Calculated properties

r2SCAN meta-GGA gives a Zn atom (with a share of the trapped electrons; neighbours O at 1.97, 1.98 and 2.12 Å; nearest metal Zn at 2.49 Å; 1.86 Å from the defect) at an O vacancy (charge 0; the missing O was bonded to 1 Ga and 3 Zn; nearest metals Zn at 1.4 Å, Zn at 1.8 Å, Zn at 1.9 Å, Ga at 3.0 Å and Zn at 3.4 Å) in gallium zinc oxide (amorphous, 1 Ga per 5 Zn) (remark: a learned potential made the glass; includes a lasting rearrangement of the glass) a gain of s electrons in the atom's sphere (relative to the same atom without the defect) of 0.06.
r2SCAN meta-GGA gives a Ga atom (with a share of the trapped electrons; neighbours O at 1.83, 1.87 and 1.92 Å; nearest metal Zn at 2.48 Å; 1.68 Å from the defect) at an O vacancy (charge 0; the missing O was bonded to 1 Ga and 2 Zn; nearest metals Zn at 1.4 Å, Ga at 1.7 Å, Zn at 1.9 Å, Ga at 3.1 Å and Ga at 3.4 Å) in gallium zinc oxide (amorphous, 1 Ga per 1 Zn) (remark: a learned potential made the glass) a gain of s electrons in the atom's sphere (relative to the same atom without the defect) of 0.07.
r2SCAN meta-GGA gives a Zn atom (with a share of the trapped electrons; neighbours O at 1.97, 2.09 and 2.11 Å; nearest metal Zn at 2.42 Å; 1.53 Å from the defect) at an O vacancy with one H 4.2 Å away (charge -1; as H on metal; the missing O was bonded to 4 Zn; the metals nearest to the vacant site are Zn at 1.5 Å, Zn at 1.7 Å, In at 2.1 Å, Zn at 2.7 Å and Zn at 3.3 Å) in non-crystalline In–Ga–Zn oxide with [In]:[Ga]:[Zn] = 1:1:4 (remark: a learned potential made the glass; it may ionize in a larger cell; metals trap two of the electrons, and in HSE06 such forms are almost never as stable as charge +1) a gain of s electrons in the atom's sphere (relative to the same atom without the defect) of 0.08.
r2SCAN meta-GGA gives a Ga atom (with a share of the trapped electrons; neighbours O at 1.84, 1.85 and 2.04 Å; nearest metal In at 2.71 Å; 2.52 Å from the defect) at interstitial H (charge -1; as a hydroxyl; nearest metals Ga at 2.4 Å, Ga at 2.5 Å, In at 3.1 Å, Ga at 3.3 Å and Ga at 3.3 Å) in non-crystalline In–Ga–Zn oxide with [In]:[Ga]:[Zn] = 1:2:1 (remark: a learned potential made the glass; metals trap two of the electrons, and in HSE06 such forms are almost never as stable as charge +1; includes a lasting rearrangement of the glass) a gain of s electrons in the atom's sphere (relative to the same atom without the defect) of 0.09.